DFT results

According to PBEsol, rhombohedral MgSc4PtCu2(10-10) surface (space group R-3m, no. 166) (6.7 Å film) has an electronic DOS in a window of about ±0.2 eV centered on the Fermi energy of 0.909 states/eV per atom. At the r2SCAN level, tetragonal Zr3Pd5 (space group P4/mmm, no. 123) shows a mean atomic volume of 17.6 Å3/atom. According to AM05, cubic ZrNi4Ga (space group F-43m, no. 216) has an electronic DOS in a window of about ±0.4 eV centered on the Fermi energy of 0.835 states/eV per atom. According to LDA, a zinc-for-gallium substitution in tetragonal Mg5GaSn (space group P4/mmm, no. 123) (1 in 8) (remark: doubtful) has an electronic DOS in a window of about ±0.4 eV centered on the Fermi energy of 0.281 states/eV per atom.